Computed values

Q: What does hybrid DFT (HSE06) give for ruthenium incorporated on the zinc sublattice (RuZn) (site 2 of 2) in 4H-ZnS (1/16 substitution)?
A: The theoretical largest energy gap near the Fermi level is 0.942 eV, the theoretical HOMO-LUMO energy gap ΔEHL is 0.000 eV, the net μ_spin per cell is 2 Bohr magnetons and the maximum atom-resolved spin moment is 1.537 Bohr magnetons.
Measurements on undoped ZnS (4H, P63mc) find a band gap of 3.85 eV.

Task: estimate the r²SCAN+rVV10 result for S substituting for O (site 3 of 3) in BaMnO3 (R3m) (1 in 18).
Answer: net μ_spin per cell 6 Bohr magnetons and maximum atom-resolved spin moment 2.627 Bohr magnetons